Calculated properties

formula  symmetry  case  theory  remark  IP [eV]
(010)-oriented In3Ga2As3Sb2 surface  Imm2, orthorhombic  4.3 Å thick layer  DFT (PBEsol)  -  4.55
Hf2SnSe6  -  sheet  DFT-LDA  -  6.17
(110)-oriented monoclinic HfO2 surface  -  7.2 Å thick layer  DFT (PBEsol)  -  6.07
(100)-oriented Tl2TiO3 surface  Pnma, orthorhombic  12.6 Å thick layer  r2SCAN meta-GGA  -  5.26
Rb2ZrCl4Br2  I4/m  (101) surface, 6.0 Å film  HSE12  -  7.93
(010)-oriented In5NP2As2 surface  Cm, monoclinic  4.1 Å thick layer  r2SCAN meta-GGA  -  5.61
(100)-oriented CuBiS2 surface  Fdd2, orthorhombic  7.6 Å thick layer  MS-PBEl  -  4.31
LaScO3  P-6m2  (11-20) surface, 11.9 Å film  DFT (PBEsol)  -  4.89
(110)-oriented CdPo surface  F-43m, cubic  14.2 Å thick layer  r²SCAN+D3(BJ)  -  5.05
(001)-oriented CsYbI3 surface  Pnma, orthorhombic  12.5 Å thick layer  r2SCAN meta-GGA  -  3.58
Sn3Se3S  P21/m, monoclinic  sheet, 1 monolayer  r²SCAN+rVV10  -  5.05
In2AlAs3  P63mc  (10-10) surface, 3.6 Å film  r2SCAN meta-GGA  -  5.33
K2TeSe3  P21/c  (001) surface, 12.5 Å film  HSE06 hybrid DFT  -  5.81
(110)-oriented Al2PAs surface  I-42d, tetragonal  5.9 Å thick layer  DFT (PBEsol)  -  5.48
(100)-oriented RbAuSeS2 surface  C2/c, monoclinic  12.1 Å thick layer  rev-vdW-DF2  doubtful: the cells may differ in a second way, such as a distortion that only some of them made, so their differences needn't come from the stated change  5.05
(11-20)-oriented Ra2AsI surface  R-3m, rhombohedral  9.8 Å thick layer  r²SCAN+D3(BJ)-ATM  -  2.99
(010)-oriented MoBiO4 surface  Pnc2, orthorhombic  8.1 Å thick layer  optB86b-vdW  -  4.52
(110)-oriented Na2LiCoH6 surface  Fm-3m, cubic  4.9 Å thick layer  HSE06 hybrid DFT  -  5.96
(100)-oriented RbSnCl3 surface  P21/m, monoclinic  16.5 Å thick layer  DFT (PBEsol)  -  5.86
(110)-oriented Fr4TlBr5 surface  I4, tetragonal  16.0 Å thick layer  LAK  -  5.19
(110)-oriented MgLa2O4 surface  Cmce, orthorhombic  5.0 Å thick layer  DFT (PBEsol)  -  4.43
CdAt2  R-3m, rhombohedral  sheet, number of layers: 4  HSE06+D3  -  6.35
(111)-oriented antifluorite Mg2Si surface  -  3.7 Å thick layer  HSE06@PBE  -  3.88
TlCdSbCl6  P312  (11-20) surface, 6.8 Å film  HSEsol  -  7.80